Relaxed structures from a DFT study of Ti on Ge's site at the 90° Shockley partial in Ge (Fd-3m)

They can include metastable forms and reference structures, such as a clean host or a free molecule. Learned potentials proposed many of the starting structures, and made any amorphous part.

The defect in the dipole's cell (Ge575Ti, charge -2, net moment 0.1 μB), relaxed in r2SCAN:
576
Lattice="19.6782 -19.7375 0.0104 21.9969 19.7375 -0.0297 0 0 16.0607" pbc="T T T"
Ge 20.502 -16.856 0.033
Ge 22.783 -16.018 0.024
Ge 15.722 -13.575 0.029
Ge 22.693 -13.56 0.016
Ge 18.042 -12.744 0.027
Ge 24.972 -12.693 0.008
Ge 11.008 -10.302 0.026
Ge 18.017 -10.274 0.017
Ge 24.947 -10.251 0
Ge 13.343 -9.454 0.005
Ge 20.34 -9.452 0.011
Ge 20.375 -6.988 0.007
Ge 15.729 -6.157 0.005
Ge 22.7 -6.162 -0.002
Ge 29.578 -6.193 -0.008
Ge 8.611 -6.144 0.013
Ge 36.289 -3.77 0.024
Ge 8.525 -3.667 0.001
Ge 15.834 -3.687 0.002
Ge 22.814 -3.699 -0.005
Ge 3.821 -2.878 0.029
Ge 18.207 -2.877 -0.001
Ge 31.867 -2.805 -0.011
Ge 38.221 -0.457 0.035
Ge 18.527 -0.425 0.002
Ge 35.486 2.805 0.029
Ge 7.672 2.918 -0.002
Ge 21.158 2.871 -0.01
Ge 14.359 3.019 0.01
Ge 30.644 3.581 0.024
Ge 23.506 3.699 -0.011
Ge 37.798 3.692 0.018
Ge 16.662 3.766 -0.005
Ge 30.652 6.079 0.016
Ge 16.72 6.202 -0.003
Ge 23.613 6.161 -0.01
Ge 32.999 6.93 0.012
Ge 19.026 7.007 -0.009
Ge 25.956 6.97 -0.006
Ge 25.983 9.44 -0.005
Ge 19.043 9.455 -0.002
Ge 14.453 10.262 0.014
Ge 21.347 10.282 -0.008
Ge 28.316 10.258 0.009
Ge 14.413 12.694 0.04
Ge 21.309 12.74 -0.003
Ge 28.288 12.737 -0.003
Ge 16.695 13.527 0.003
Ge 23.615 13.563 -0.007
Ge 23.515 16.024 -0.001
Ge 18.87 16.825 0.013
Ge 3.492 -0.414 0.096
Ge 35.862 0.339 0.062
Ge 1.127 0.415 0.057
Ge 7.948 0.451 0.076
Ge 13.924 0.642 0.269
Ti 33.09 -0.602 0.506
Ge 11.604 0.649 1.302
Ge 11.042 3.002 1.838
Ge 12.195 -6.082 1.95
Ge 12.233 -3.578 1.874
Ge 28.96 -0.469 1.927
Ge 24.361 0.401 1.918
Ge 8.718 7.076 1.932
Ge 17.038 -16.851 2.044
Ge 19.334 -16.015 2.04
Ge 19.233 -13.556 2.03
Ge 26.126 -13.522 1.999
Ge 14.506 -12.792 2.038
Ge 21.535 -12.731 2.022
Ge 14.504 -10.296 2.02
Ge 21.504 -10.273 2.014
Ge 28.382 -10.238 1.973
Ge 16.841 -9.46 2.027
Ge 30.696 -9.475 1.99
Ge 9.838 -9.439 2.033
Ge 23.807 -9.437 2.01
Ge 30.694 -7.053 1.99
Ge 16.876 -6.98 2.024
Ge 23.839 -6.986 2.004
Ge 9.842 -6.93 2.016
Ge 19.222 -6.167 2.016
Ge 26.15 -6.168 1.989
Ge 5.028 -3.688 2.04
Ge 19.332 -3.7 2.015
Ge 26.256 -3.716 1.984
Ge 21.682 -2.873 2
Ge 28.57 -2.912 2.003
Ge 7.349 -2.827 2.047
Ge 14.676 -2.814 1.989
Ge 21.983 -0.419 1.976
Ge 17.493 0.425 2.03
Ge 39.352 0.42 2.017
Ge 4.264 2.889 2.024
Ge 17.722 2.882 2.006
Ge 24.672 2.855 1.978
Ge 34.166 3.516 2.032
Ge 27.071 3.631 1.969
Ge 20.044 3.706 2
Ge 6.509 3.772 1.983
Ge 13.271 3.9 1.991
Ge 34.171 6.04 2.015
Ge 27.135 6.116 1.986
Ge 20.147 6.163 1.998
Ge 13.298 6.305 2.002
Ge 29.495 6.916 2.036
Ge 15.607 7.039 2.005
Ge 22.468 6.994 1.996
Ge 29.508 9.421 2.014
Ge 15.606 9.467 2.015
Ge 22.498 9.456 2
Ge 17.899 10.284 2.004
Ge 24.82 10.279 1.999
Ge 17.856 12.728 2.008
Ge 24.792 12.747 2.003
Ge 20.145 13.557 2.008
Ge 27.112 13.58 2.005
Ge 20.044 16.009 2.015
Ge 22.322 16.849 2.006
Ge 22.005 19.311 2.016
Ge 32.958 -6.179 2.053
Ge 32.894 -3.72 2.053
Ge 35.194 -2.929 2.051
Ge 15.179 -0.385 2.079
Ge 4.668 0.437 2.101
Ge 31.753 2.639 2.053
Ge 7.082 -0.355 2.201
Ge 34.843 -0.479 2.257
Ge 31.373 0.122 2.303
Ge 11.743 -0.357 3.606
Ge 11.127 -2.764 3.911
Ge 27.729 0.352 3.878
Ge 9.887 3.857 3.86
Ge 9.873 6.281 3.916
Ge 20.509 -16.849 4.049
Ge 22.789 -16.01 4.042
Ge 15.745 -13.56 4.04
Ge 22.69 -13.558 4.03
Ge 18.061 -12.734 4.039
Ge 24.977 -12.725 4.018
Ge 11.006 -10.31 4.034
Ge 18.029 -10.271 4.029
Ge 24.941 -10.282 4.012
Ge 20.349 -9.451 4.023
Ge 27.233 -9.461 3.99
Ge 13.333 -9.431 4.019
Ge 20.382 -6.991 4.017
Ge 27.239 -7.034 3.997
Ge 13.35 -6.926 3.99
Ge 29.548 -6.296 3.996
Ge 22.702 -6.16 4.01
Ge 8.678 -6.057 4.034
Ge 15.712 -6.13 4.029
Ge 29.578 -3.892 4.002
Ge 22.814 -3.704 4.001
Ge 15.789 -3.648 4.032
Ge 8.667 -3.535 4.025
Ge 3.794 -2.883 4.038
Ge 18.185 -2.864 4.024
Ge 25.139 -2.883 3.986
Ge 3.467 -0.419 4.047
Ge 25.397 -0.429 3.953
Ge 1.136 0.424 4.037
Ge 20.878 0.414 4.016
Ge 28.19 2.786 4.006
Ge 14.296 2.91 3.973
Ge 21.171 2.869 4
Ge 35.527 2.87 4.032
Ge 7.621 3.018 4.017
Ge 16.608 3.715 4.008
Ge 23.521 3.695 3.985
Ge 37.838 3.717 4.022
Ge 16.699 6.168 4.008
Ge 23.624 6.162 3.994
Ge 32.999 6.917 4.021
Ge 19.009 6.987 4.003
Ge 25.97 6.974 3.989
Ge 12.161 7.079 4.006
Ge 19.034 9.438 4.005
Ge 12.152 9.499 4.008
Ge 26.002 9.455 3.998
Ge 14.457 10.279 4.017
Ge 21.338 10.272 4.009
Ge 28.339 10.293 4.01
Ge 14.43 12.712 4.028
Ge 21.302 12.729 4.013
Ge 28.335 12.789 4.005
Ge 16.716 13.532 4.027
Ge 23.604 13.556 4.009
Ge 23.498 16.015 4.013
Ge 18.899 16.841 4.031
Ge 36.322 -3.764 4.051
Ge 18.505 -0.411 4.074
Ge 38.34 -0.428 4.063
Ge 14.036 0.449 4.057
Ge 36.034 0.444 4.11
Ge 30.644 3.514 4.085
Ge 30.657 6.037 4.058
Ge 31.801 -2.977 4.154
Ge 8.047 0.628 4.305
Ge 31.249 -0.623 4.701
Ge 10.359 0.64 5.341
Ge 28.937 -0.635 5.739
Ge 10.922 2.982 5.867
Ge 26.122 -13.509 6.04
Ge 14.555 -12.739 6.047
Ge 21.533 -12.736 6.042
Ge 14.527 -10.262 6.026
Ge 21.496 -10.28 6.034
Ge 28.386 -10.255 5.993
Ge 23.799 -9.453 6.021
Ge 30.685 -9.454 6.026
Ge 9.836 -9.447 6.041
Ge 16.86 -9.444 6.035
Ge 16.891 -6.974 6.026
Ge 23.82 -7.005 6.019
Ge 30.682 -7.033 6.028
Ge 9.841 -6.94 6.036
Ge 19.233 -6.164 6.024
Ge 26.125 -6.199 6.005
Ge 12.189 -6.09 6.013
Ge 26.19 -3.763 6.004
Ge 5.01 -3.706 6.034
Ge 19.346 -3.703 6.018
Ge 12.218 -3.587 5.983
Ge 28.492 -3.013 5.983
Ge 21.694 -2.873 6.01
Ge 35.178 -2.92 6.047
Ge 7.313 -2.821 6.023
Ge 21.995 -0.421 6.012
Ge 24.333 0.418 5.976
Ge 4.267 2.899 6.04
Ge 17.707 2.871 6.015
Ge 24.646 2.871 5.999
Ge 13.233 3.745 5.99
Ge 20.039 3.696 6.004
Ge 27.022 3.675 5.986
Ge 6.518 3.793 6.046
Ge 27.116 6.146 6.004
Ge 34.231 6.146 6.033
Ge 13.268 6.19 5.995
Ge 20.145 6.158 6.007
Ge 29.473 6.945 6.028
Ge 8.732 7.05 5.952
Ge 15.572 7.001 6.011
Ge 22.469 6.982 6.003
Ge 15.587 9.445 6.02
Ge 22.498 9.446 6.01
Ge 29.499 9.439 6.018
Ge 17.893 10.251 6.015
Ge 24.82 10.265 6.007
Ge 17.866 12.694 6.019
Ge 24.787 12.733 6.011
Ge 20.149 13.552 6.024
Ge 27.103 13.566 6.01
Ge 20.058 16.008 6.034
Ge 22.339 16.851 6.03
Ge 17.034 -16.852 6.072
Ge 19.332 -16.019 6.062
Ge 19.231 -13.559 6.051
Ge 32.981 -6.256 6.067
Ge 32.953 -3.835 6.11
Ge 14.631 -2.815 6.065
Ge 6.797 -0.384 6.134
Ge 34.94 -0.448 6.067
Ge 4.49 0.431 6.086
Ge 17.323 0.427 6.084
Ge 39.44 0.43 6.059
Ge 32.003 2.786 6.113
Ge 34.32 3.672 6.06
Ge 22.093 19.323 6.051
Ge 14.896 -0.347 6.194
Ge 32.638 0.377 6.424
Ge 10.221 -0.389 7.619
Ge 27.916 0.345 7.812
Ge 10.847 -2.8 7.917
Ge 25.504 -0.43 7.935
Ge 9.888 3.841 7.908
Ge 22.697 -13.557 8.05
Ge 24.975 -12.691 8.04
Ge 18.021 -10.268 8.049
Ge 24.948 -10.248 8.032
Ge 13.342 -9.453 8.035
Ge 20.342 -9.449 8.042
Ge 27.25 -9.43 8.002
Ge 13.375 -6.964 8.006
Ge 20.374 -6.986 8.037
Ge 27.27 -6.99 8.013
Ge 15.729 -6.156 8.036
Ge 22.698 -6.162 8.028
Ge 29.577 -6.189 8.032
Ge 8.609 -6.143 8.042
Ge 36.321 -3.795 8.03
Ge 8.523 -3.666 8.031
Ge 15.833 -3.686 8.032
Ge 22.805 -3.7 8.025
Ge 29.61 -3.742 8.033
Ge 18.207 -2.877 8.027
Ge 25.136 -2.876 8.008
Ge 18.527 -0.425 8.027
Ge 20.861 0.418 8.001
Ge 28.205 2.81 7.963
Ge 7.67 2.918 8.029
Ge 21.156 2.871 8.015
Ge 14.359 3.018 8.038
Ge 30.621 3.584 8.036
Ge 23.503 3.7 8.008
Ge 16.662 3.764 8.019
Ge 30.646 6.087 8.03
Ge 16.721 6.201 8.017
Ge 23.611 6.162 8.015
Ge 9.865 6.263 7.96
Ge 32.995 6.935 8.034
Ge 12.164 7.037 7.999
Ge 19.028 7.003 8.018
Ge 25.953 6.972 8.014
Ge 19.047 9.45 8.023
Ge 25.981 9.442 8.02
Ge 12.158 9.457 8.003
Ge 14.459 10.254 8.037
Ge 21.351 10.278 8.021
Ge 28.313 10.263 8.026
Ge 21.315 12.735 8.029
Ge 28.286 12.741 8.021
Ge 16.719 13.507 8.02
Ge 23.619 13.561 8.026
Ge 23.52 16.021 8.035
Ge 18.893 16.834 8.039
Ge 20.51 -16.853 8.074
Ge 22.789 -16.015 8.06
Ge 15.734 -13.565 8.063
Ge 18.052 -12.735 8.059
Ge 11.006 -10.296 8.054
Ge 3.825 -2.879 8.064
Ge 3.509 -0.414 8.147
Ge 38.343 -0.435 8.053
Ge 1.153 0.42 8.127
Ge 36.034 0.377 8.058
Ge 7.943 0.45 8.109
Ge 35.525 2.819 8.074
Ge 37.826 3.706 8.059
Ge 14.431 12.685 8.065
Ge 31.923 -2.985 8.156
Ge 13.925 0.64 8.298
Ge 32.49 -0.646 8.697
Ge 11.604 0.647 9.331
Ge 12.234 -3.576 9.904
Ge 34.758 -0.637 9.864
Ge 28.768 -0.448 9.941
Ge 24.329 0.408 9.948
Ge 11.043 2.999 9.867
Ge 26.124 -13.527 10.032
Ge 21.5 -10.276 10.046
Ge 28.375 -10.25 10.005
Ge 30.689 -9.498 10.02
Ge 23.803 -9.44 10.041
Ge 30.68 -7.081 10.022
Ge 23.831 -6.988 10.035
Ge 9.842 -6.926 10.045
Ge 19.218 -6.169 10.047
Ge 26.141 -6.169 10.022
Ge 12.195 -6.08 9.98
Ge 19.326 -3.701 10.045
Ge 26.233 -3.716 10.018
Ge 21.674 -2.874 10.029
Ge 28.544 -2.912 10.049
Ge 14.677 -2.813 10.019
Ge 21.962 -0.419 10.006
Ge 17.722 2.884 10.034
Ge 24.654 2.861 10.005
Ge 27.046 3.648 9.995
Ge 20.045 3.706 10.03
Ge 6.509 3.768 10.017
Ge 13.273 3.896 10.02
Ge 34.155 6.047 10.04
Ge 27.125 6.13 10.012
Ge 20.148 6.164 10.029
Ge 13.3 6.3 10.03
Ge 29.481 6.941 10.045
Ge 15.612 7.026 10.028
Ge 22.469 6.992 10.026
Ge 8.715 7.066 9.963
Ge 15.614 9.449 10.035
Ge 29.501 9.438 10.032
Ge 22.499 9.454 10.032
Ge 17.905 10.273 10.031
Ge 24.821 10.276 10.03
Ge 17.866 12.714 10.036
Ge 24.793 12.744 10.037
Ge 20.149 13.554 10.038
Ge 27.114 13.577 10.036
Ge 20.044 16.006 10.047
Ge 22.323 16.845 10.042
Ge 17.038 -16.863 10.088
Ge 19.332 -16.02 10.079
Ge 19.229 -13.561 10.064
Ge 14.498 -12.797 10.067
Ge 21.532 -12.734 10.055
Ge 14.499 -10.299 10.051
Ge 16.837 -9.463 10.058
Ge 9.836 -9.433 10.061
Ge 16.873 -6.982 10.055
Ge 32.969 -6.292 10.109
Ge 5.029 -3.691 10.074
Ge 35.213 -3.03 10.059
Ge 7.35 -2.829 10.081
Ge 15.183 -0.384 10.108
Ge 4.673 0.435 10.149
Ge 17.498 0.426 10.06
Ge 39.337 0.407 10.098
Ge 31.692 2.767 10.113
Ge 4.265 2.886 10.06
Ge 34.161 3.522 10.06
Ge 21.998 19.307 10.079
Ge 32.948 -3.872 10.161
Ge 7.085 -0.356 10.24
Ge 31.053 0.361 10.363
Ge 11.746 -0.358 11.636
Ge 11.128 -2.764 11.942
Ge 27.649 0.383 11.935
Ge 9.888 3.851 11.89
Ge 9.872 6.273 11.946
Ge 24.973 -12.73 12.049
Ge 24.936 -10.286 12.043
Ge 27.229 -9.467 12.02
Ge 13.331 -9.429 12.05
Ge 20.373 -7 12.048
Ge 27.232 -7.039 12.026
Ge 13.349 -6.924 12.02
Ge 29.542 -6.307 12.024
Ge 22.692 -6.167 12.041
Ge 29.573 -3.9 12.031
Ge 22.798 -3.708 12.032
Ge 25.118 -2.884 12.021
Ge 38.112 -0.451 12.048
Ge 25.34 -0.425 11.993
Ge 35.666 0.318 12.025
Ge 28.149 2.818 12.039
Ge 14.298 2.91 12.004
Ge 21.169 2.87 12.034
Ge 7.623 3.013 12.049
Ge 16.61 3.714 12.039
Ge 23.518 3.695 12.022
Ge 37.787 3.668 12.049
Ge 16.701 6.167 12.04
Ge 23.623 6.163 12.028
Ge 19.01 6.987 12.037
Ge 25.969 6.975 12.025
Ge 12.16 7.066 12.035
Ge 19.033 9.44 12.042
Ge 12.151 9.482 12.038
Ge 26.001 9.455 12.031
Ge 14.469 10.223 12.048
Ge 21.338 10.271 12.041
Ge 28.339 10.292 12.042
Ge 21.299 12.728 12.048
Ge 28.336 12.787 12.037
Ge 23.603 13.553 12.043
Ge 23.494 16.011 12.048
Ge 20.505 -16.855 12.085
Ge 22.785 -16.014 12.075
Ge 15.714 -13.596 12.07
Ge 22.686 -13.563 12.062
Ge 18.036 -12.758 12.068
Ge 11.004 -10.303 12.063
Ge 18.016 -10.289 12.06
Ge 20.338 -9.463 12.054
Ge 8.679 -6.059 12.066
Ge 15.711 -6.129 12.061
Ge 36.321 -3.797 12.087
Ge 15.789 -3.647 12.064
Ge 8.669 -3.537 12.057
Ge 3.792 -2.888 12.073
Ge 18.184 -2.862 12.057
Ge 3.458 -0.424 12.092
Ge 18.505 -0.409 12.109
Ge 1.121 0.417 12.091
Ge 14.04 0.45 12.087
Ge 20.878 0.415 12.057
Ge 35.459 2.806 12.056
Ge 30.572 3.626 12.12
Ge 30.627 6.11 12.08
Ge 32.991 6.926 12.052
Ge 14.452 12.635 12.072
Ge 16.716 13.504 12.052
Ge 18.88 16.84 12.055
Ge 31.813 -3.023 12.185
Ge 8.055 0.625 12.338
Ge 31.207 -0.656 12.616
Ge 10.365 0.639 13.373
Ge 28.911 -0.66 13.723
Ge 10.925 2.982 13.898
Ge 28.378 -10.267 14.021
Ge 23.813 -7.013 14.048
Ge 26.117 -6.207 14.034
Ge 12.19 -6.09 14.045
Ge 26.177 -3.771 14.029
Ge 12.219 -3.587 14.014
Ge 28.48 -3.036 14.013
Ge 21.692 -2.874 14.047
Ge 24.336 0.417 14.039
Ge 17.708 2.874 14.05
Ge 24.642 2.871 14.04
Ge 13.235 3.744 14.022
Ge 20.04 3.697 14.04
Ge 27.015 3.677 14.044
Ge 27.115 6.149 14.044
Ge 13.268 6.189 14.029
Ge 20.144 6.159 14.042
Ge 8.728 7.041 13.981
Ge 15.575 6.992 14.05
Ge 22.469 6.982 14.039
Ge 22.497 9.446 14.044
Ge 24.82 10.264 14.042
Ge 24.787 12.731 14.044
Ge 27.105 13.56 14.044
Ge 16.999 -16.873 14.094
Ge 19.306 -16.037 14.088
Ge 19.214 -13.575 14.079
Ge 26.119 -13.515 14.07
Ge 14.541 -12.746 14.075
Ge 21.52 -12.747 14.071
Ge 14.523 -10.267 14.055
Ge 21.488 -10.289 14.064
Ge 23.791 -9.46 14.051
Ge 30.676 -9.474 14.052
Ge 9.837 -9.447 14.076
Ge 16.855 -9.448 14.065
Ge 30.672 -7.06 14.053
Ge 16.889 -6.978 14.056
Ge 9.842 -6.941 14.068
Ge 32.975 -6.313 14.072
Ge 19.231 -6.166 14.055
Ge 5.012 -3.711 14.065
Ge 19.344 -3.704 14.051
Ge 35.14 -2.975 14.07
Ge 7.314 -2.824 14.054
Ge 14.631 -2.814 14.097
Ge 34.688 -0.538 14.137
Ge 21.997 -0.422 14.057
Ge 4.499 0.429 14.114
Ge 17.324 0.429 14.119
Ge 39.277 0.395 14.058
Ge 4.268 2.896 14.069
Ge 31.93 2.861 14.076
Ge 34.277 3.663 14.076
Ge 6.517 3.789 14.076
Ge 34.218 6.138 14.062
Ge 29.468 6.959 14.081
Ge 15.589 9.432 14.067
Ge 29.497 9.447 14.059
Ge 17.889 10.256 14.053
Ge 17.854 12.702 14.063
Ge 20.137 13.557 14.055
Ge 20.041 16.015 14.063
Ge 22.323 16.851 14.058
Ge 21.992 19.315 14.065
Ge 32.92 -3.913 14.155
Ge 6.803 -0.386 14.165
Ge 14.896 -0.346 14.227
Ge 32.28 0.445 14.448
Ge 10.225 -0.39 15.65
Ge 10.848 -2.802 15.948
Ge 28.008 0.32 15.871
Ge 9.889 3.842 15.939
Ge 27.248 -9.432 16.029
Ge 13.375 -6.966 16.037
Ge 27.272 -6.993 16.039
Ge 29.635 -3.755 16.047
Ge 25.147 -2.875 16.041
Ge 25.562 -0.433 15.976
Ge 20.863 0.418 16.041
Ge 28.234 2.797 15.997
Ge 9.864 6.264 15.991
Ge 12.163 7.039 16.031
Ge 12.155 9.46 16.036
